First-principles data

When an adatom of Ti on free-standing monolayer PdS2 (pentagonal) is calculated with dielectric-dependent range-separated hybrid r2SCAN (remark: an unsure charge correction; such values missed their lab check), the transition level ε(2−/−) measured from the VBM is 2.94 eV, the transition level ε(2−/−) measured down from the CBM is -0.18 eV and the (-1/-2) charge transition level relative to the vacuum level is -3.59 eV.

When the reaction HfCpCl3 → C5H4Cl3Hf* + H* (by C-H scission; HfCpCl3 = trichloro(cyclopentadienyl)hafnium) at a full inhibitor layer of acetic acid (bound by AcOH → C2H3O2* + ½ H2; 7.6 per nm²), less one molecule per cell, on bare Ru(0001) slab (supercell area of 1.57 nm²) is calculated with r2SCAN+rVV10 (remark: not checked against measurements), the E_TS relative to the separated reactants is 1.02 eV, the barrier height measured from the adsorbed state is 1.46 eV, the change in transition-state energy on inhibition, inhibited minus uninhibited, most favourable site on each surface is 3.53 eV and the ΔE_rxn (separated reactants → adsorbed products) is 0.73 eV.

We ran LDA on Pca2₁ HfO2 with 6.25% Sr on cation sites and compensating vacancies on 3.12% of O sites, dopants filling adjacent cation planes perpendicular to the b axis in turn (no applied stress or strain, modeled with a Hf30Sr2O62 cell) (remark: not checked against measurements) and found that its mean high-frequency relative permittivity is 5.04.

When an O atom (bonded to 2 In and 1 Zn; 2.98 Å from the defect) at interstitial H (charge +1; as a hydroxyl; nearest metals Zn at 2.4 Å, Zn at 2.4 Å, In at 2.7 Å, In at 2.7 Å and In at 2.7 Å) in underdense amorphous InGaZnO4 of density 5.24 g/cm³ is calculated with LAK on r2SCAN geometries (remark: such values missed their lab check; a learned potential made the glass), the NQCC C_Q for ¹⁷O is 4.77 MHz.

When monoclinic (P21/c) Hf0.5Zr0.5O2 with Ga on 6.25% of the cation sites, Sc on 6.25% of the cation sites and compensating vacancies on 3.12% of the O sites (stress-free, one quasi-random Hf14Zr14Ga2Sc2O62 cell) is calculated with r2SCAN+rVV10 (remark: not checked against measurements), the mean high-frequency relative permittivity is 4.64.

When the first intermediate in the aqueous cleavage of the Si-N bond of Si(NH2)2(OH)-NHSiH3 (a cluster model of silicon nitride) by HF (3 further explicit waters, etchant at 1 mol/L, associative path; at this point: adduct) is calculated with ωB97M-V/SMD//B3LYP-D4, the bond order (Wiberg) of the Si–N linkage to the departing fragment is 0.74, the IAO net charge q(Si) of the central atom is 1.76 e and the leaving N atom charge (IAO) is -1.19 e.

When Ca_Ga-H_i in beta-gallia (C2/m) (charge 0, at a 6-fold site of Ga, C1 symmetry, local vibrational mode: the 3rd highest of 3, a bend or wag of H across its bond to O) is calculated with r²SCAN, the fraction of the mode's kinetic energy localized on the defect's H atom is 0.91 and the modal KE fraction (O neighbour, 1.00 Å from defect H) is 0.05.

When the wet-etch reaction in which aqueous HF2⁻ breaks the Si-Si bond of silicon modeled as a SiH2(OH)-SiH2SiH3 cluster (plus 3 explicit H2O, etchant conc. 1 M, proceeding associatively) is calculated with ωB97M-V/SMD//B3LYP-D4 (remark: this method missed its lab check), the electronic energy change from the isolated reactants to the product complex is -170.2 kJ mol⁻¹.